Within HSE06 on r2SCAN geometries, a Ga atom (bonded to 4 O; 3.21 Å from the defect) at an O vacancy holding one H (charge -1; as H on metal; the missing O was bonded to 2 In and 1 Ga; nearest metals Zn at 1.5 Å, In at 1.9 Å, Zn at 2.1 Å, Zn at 2.6 Å and Ga at 3.0 Å) in amorphous InGaZnO4 cooled from the melt at 270 K/ps (remark: such values missed their lab check; a learned potential made the glass; metals trap two of the electrons, and in HSE06 such forms are almost never as stable as charge +1; includes a lasting rearrangement of the glass) is found to have a C_Q(⁷¹Ga) of 21.4 MHz.